Computed values

Calculations on the solute Sn on the (111) surface of Cu in Fm-3m (unreconstructed, with the A step (close-packed, with a square microfacet), on the vicinal (557) surface with terraces 12.4 Å wide, one Sn per 7.6 Å of step) with RPBE on rescaled PBEsol geometries (remark: not checked against measurements; sensitive to the k-mesh) yield a step binding energy (most stable step site vs. most stable terrace site, positive if the step is favored) of 0.16 eV, a change in step energy per unit length on moving Sn from the terrace to the step of -21 meV/Å, a dilute-limit Boltzmann estimate of log10(best step site occupancy/best terrace site occupancy) at 25 °C of 2.7, a dilute-limit Boltzmann estimate of log10(best step site occupancy/best terrace site occupancy) at 200 °C of 1.7 and a dilute-limit Boltzmann estimate of log10(best step site occupancy/best terrace site occupancy) at 400 °C of 1.2.
Calculations on a foreign Al atom on the (110) crystal face of molybdenum in Im-3m, #229 (surface: vicinal (5 4 -1) (no reconstruction), step-edge direction: [1-11], terrace width: 11.5 Å, coverage: 1 Al per 8.1 Å of step) with DFT (PBEsol) (remark: not checked against measurements) yield a step binding energy (most stable step site vs. most stable terrace site, positive if the step is favored) of 0.09 eV, a change in step energy per unit length on moving Al from the terrace to the step of -11 meV/Å, a dilute-limit Boltzmann estimate of log10(best step site occupancy/best terrace site occupancy) at 25 °C of 1.5, a dilute-limit Boltzmann estimate of log10(best step site occupancy/best terrace site occupancy) at 200 °C of 0.9 and a dilute-limit Boltzmann estimate of log10(best step site occupancy/best terrace site occupancy) at 400 °C of 0.7.
With DFT (PBEsol), we obtain for atomic C_ads on the (0001) face of ruthenium in P63/mmc, #194 ((01-19) vicinal surface, no reconstruction, A/B step alternation, avg. terrace width 10.5 Å, B step (close-packed edge, triangular microfacet), 1 C per 8.1 Å of step length) (remark: not checked against measurements) a step binding energy (most stable step site vs. most stable terrace site, positive if the step is favored) of -0.18 eV, a change in step energy per unit length on moving C from the terrace to the step of 22 meV/Å, a dilute-limit Boltzmann estimate of log10(best step site occupancy/best terrace site occupancy) at 25 °C of -3.0, a dilute-limit Boltzmann estimate of log10(best step site occupancy/best terrace site occupancy) at 200 °C of -1.9 and a dilute-limit Boltzmann estimate of log10(best step site occupancy/best terrace site occupancy) at 400 °C of -1.3.